When tetragonal PbSe2 (P42/mnm) is calculated with r2SCAN, the mean density of states in a window of roughly ±0.2 eV centred on EF is 0.542 states/eV per atom.